Simulation summary

cubic BN (F-43m, #216), P<sub>B</sub> center | DD-RSH-CAM (remark: a charge may not be stable) | E(+2/+1) - E<sub>VBM</sub>: 4.82 eV | E<sub>CBM</sub> - E(+2/+1): 1.72 eV | E(+1/0) - E<sub>VBM</sub>: 4.89 eV | E<sub>CBM</sub> - E(+1/0): 1.65 eV
CH_S substitutional complex in monolayer 1T-HfS<sub>2</sub> without substrate | dielectric-dependent range-separated hybrid r2SCAN (remark: the defect holds the carrier little better than the perfect sheet does; such values missed their lab check) | E(+2/+1) - E<sub>VBM</sub>: -0.16 eV | E<sub>CBM</sub> - E(+2/+1): 3.22 eV | vacuum-referenced (+2/+1) charge transition level: -7.66 eV
wurtzite GaN (P6<sub>3</sub>mc, #186), B<sub>Ga</sub>–V<sub>Ga</sub> center, net spin 2 μB at charge -1 and 1 μB at charge -2 | DD-r2SCAN | E(-1/-2) - E<sub>VBM</sub>: 2.14 eV | E<sub>CBM</sub> - E(-1/-2): 1.55 eV
an adatom of Ti on the S face on free-standing monolayer WSSe (Janus 2H) | r2SCAN+rVV10 (remark: such values missed their lab check) | E(+2/+1) - E<sub>VBM</sub>: 0.06 eV | E<sub>CBM</sub> - E(+2/+1): 1.79 eV | vacuum-referenced (+2/+1) charge transition level: -5.60 eV | E(+1/0) - E<sub>VBM</sub>: 0.68 eV | E<sub>CBM</sub> - E(+1/0): 1.17 eV | vacuum-referenced (+1/0) charge transition level: -4.98 eV
Si-I, Te<sub>Si</sub>–F<sub>i</sub> center, in its lowest form at each charge | DD-r2SCAN | E(+1/0) - E<sub>VBM</sub>: 1.07 eV | linear pressure coefficient of ε(+1/0) − E<sub>VBM</sub>: -11 meV/GPa | pressure dependence of the (+1/0) level depth below E<sub>C</sub>, d(E<sub>C</sub> − E<sub>T</sub>)/dP: -6 meV/GPa
alpha-quartz SiO<sub>2</sub> (P3<sub>2</sub>21, #154), C<sub>Si</sub>–F<sub>O</sub> center, in its lowest form at each charge | r²SCAN (remark: its two charges lie on unlike sites or axes; not checked against measurements) | E(0/-1) - E<sub>VBM</sub>: 5.56 eV
alpha-AlF3 (R-3c), interstitial Cr | HSE06 (remark: a lower state may be missing; less sure for a partly filled d or f shell; a charge may not be stable; the host's gap may be too narrow; the guest may have taken a host atom's site; this method missed its lab check) | E(-1/-2) - E<sub>VBM</sub>: 10.48 eV | E<sub>CBM</sub> - E(-1/-2): 0.05 eV
in-layer molybdenum interstitial in freestanding single-layer 2H-MoS<sub>2</sub> biaxially stretched by 4% | HSE06 (remark: such values missed their lab check) | E(+1/0) - E<sub>VBM</sub>: 0.18 eV | E<sub>CBM</sub> - E(+1/0): 1.10 eV | vacuum-referenced (+1/0) charge transition level: -5.97 eV
zincblende GaAs (F-43m, #216), Be<sub>Ga</sub> center | HSE06 + a hydrogenic model with r2SCAN's band mass (remark: spin-orbit coupling matters here, and is left out; not checked against measurements) | E(0/-1) - E<sub>VBM</sub>: 0.03 eV | E<sub>CBM</sub> - E(0/-1): 1.33 eV; vs lab value: GaAs (F-43m): defect level above the valence band 30 meV (for Be, acceptor, Ga site); GaAs (zincblende, F-43m): defect level above the valence band 0.028 eV (for Be, acceptor)
Y on Mo's site in free-standing monolayer 2H-MoTe2 | dielectric-dependent range-separated hybrid r2SCAN (remark: a charge is only barely stable; such values missed their lab check) | E(+1/0) - E<sub>VBM</sub>: 0.07 eV | E<sub>CBM</sub> - E(+1/0): 1.83 eV | vacuum-referenced (+1/0) charge transition level: -5.33 eV
monoclinic HfO<sub>2</sub>, W<sub>i</sub> center | DD-RSH-CAM (remark: a lower state may be missing; spin-orbit coupling matters here, and is left out; less sure for a partly filled d or f shell; a charge may not be stable; this method missed its lab check) | E(+5/+4) - E<sub>VBM</sub>: 2.64 eV | E<sub>CBM</sub> - E(+5/+4): 4.15 eV | E(+4/+3) - E<sub>VBM</sub>: 2.83 eV | E<sub>CBM</sub> - E(+4/+3): 3.95 eV
ZrO2 (P42/nmc), interstitial W | DD-RSH-CAM (remark: a lower state may be missing; spin-orbit coupling matters here, and is left out; less sure for a partly filled d or f shell; this method missed its lab check) | E(+4/+2) - E<sub>VBM</sub>: 3.72 eV | E<sub>CBM</sub> - E(+4/+2): 2.95 eV
α-CaF<sub>2</sub>, Cl<sub>F</sub> center | r2SCAN with HSE06 band edges (remark: the carriers may be the host's own; a charge may not be stable; the host's gap may be too narrow) | E(+2/+1) - E<sub>VBM</sub>: 1.53 eV | E<sub>CBM</sub> - E(+2/+1): 7.91 eV | E(+1/0) - E<sub>VBM</sub>: 1.67 eV | E<sub>CBM</sub> - E(+1/0): 7.78 eV
triclinic ZrHfO<sub>4</sub> (P-1, #2), Sb<sub>Zr</sub> center, an ordered alloy | r2SCAN with HSE06 band edges (remark: the host's gap may be too narrow; this method missed its lab check) | E(+1/-1) - E<sub>VBM</sub>: 3.12 eV | E<sub>CBM</sub> - E(+1/-1): 2.26 eV
MgAl2O4 spinel (Fd-3m), As on O's site | r2SCAN with HSE06 band edges (remark: an unsure finite-size correction; the host's gap may be too narrow; this method missed its lab check) | E(+3/+2) - E<sub>VBM</sub>: 2.29 eV | E<sub>CBM</sub> - E(+3/+2): 4.89 eV
Se-site Cl in free-standing InSe single layer | r2SCAN+rVV10 (remark: depends on the cell's size; such values missed their lab check) | E(0/-1) - E<sub>VBM</sub>: 1.69 eV | E<sub>CBM</sub> - E(0/-1): 0.38 eV | vacuum-referenced (0/-1) charge transition level: -4.58 eV
As2Se3 (C2/m), interstitial C | r2SCAN+rVV10 with HSE06 band edges (remark: a lower state may be missing; this method missed its lab check) | E(+2/-2) - E<sub>VBM</sub>: 0.46 eV | E<sub>CBM</sub> - E(+2/-2): 0.60 eV
beta-Ga<sub>2</sub>O<sub>3</sub>, Ge<sub>Ga</sub>–O<sub>i</sub> center, in its lowest form at each charge | HSE06 (remark: the pair may not be bound; its two charges lie on unlike sites or axes; not checked against measurements) | E(+2/+1) - E<sub>VBM</sub>: 1.19 eV | linear pressure coefficient of ε(+2/+1) − E<sub>VBM</sub>: -12 meV/GPa | pressure dependence of the (+2/+1) level depth below E<sub>C</sub>, d(E<sub>C</sub> − E<sub>T</sub>)/dP: 58 meV/GPa
rhombohedral YOF, B<sub>i</sub> center | G0W0@r2SCAN + r2SCAN relaxation energies (remark: a lower state may be missing; an unsure finite-size correction; the host's gap may be too narrow; not converged with the cell's size; not checked against measurements) | E(+3/+1) - E<sub>VBM</sub>: 4.81 eV
zinc-blende InP (F-43m), interstitial Ta | HSE06 (remark: a lower state may be missing; spin-orbit coupling matters here, and is left out; less sure for a partly filled d or f shell; a charge may not be stable; this method missed its lab check) | E(+4/+3) - E<sub>VBM</sub>: 0.62 eV | E<sub>CBM</sub> - E(+4/+3): 0.80 eV | E(+3/+2) - E<sub>VBM</sub>: 0.63 eV | E<sub>CBM</sub> - E(+3/+2): 0.78 eV
4H-SiC (P63mc), B on Si's site next to a vacancy of Si, on the hexagonal site of Si and the hexagonal site of Si, net spin 2 μB at charge -1 and 3 μB at charge -2, in a metastable form at charge -1 | HSE06 (remark: may be a broken-symmetry spin state; the spin is unsure; the pair isn't bound at some charges) | E(-1/-2) - E<sub>VBM</sub>: 1.76 eV | E<sub>CBM</sub> - E(-1/-2): 1.38 eV
cubic diamond (C), Pd<sub>C</sub> center | HSE06 (remark: less sure for a partly filled d or f shell; a charge may not be stable; the host's gap may be too narrow) | E(-1/-2) - E<sub>VBM</sub>: 5.16 eV | E<sub>CBM</sub> - E(-1/-2): 0.14 eV
B-Ta2O5 (C2/c), Li on Ta's site | r2SCAN with HSE06 band edges (remark: the host's gap is unsure; the carriers probably lie mostly on the host's atoms) | E(+2/+1) - E<sub>VBM</sub>: 0.80 eV | E<sub>CBM</sub> - E(+2/+1): 3.94 eV | E(+1/0) - E<sub>VBM</sub>: 1.40 eV | E<sub>CBM</sub> - E(+1/0): 3.34 eV | E(0/-1) - E<sub>VBM</sub>: 1.65 eV | E<sub>CBM</sub> - E(0/-1): 3.10 eV
added aluminum atom in borosilicate glass with B:Si = 4:15, mean over cells' lowest sites | r²SCAN (remark: not checked against measurements; the glass is a bond-switching model) | E(+3/+1) - E<sub>VBM</sub>: 1.48 eV | E(+1/0) - E<sub>VBM</sub>: 3.87 eV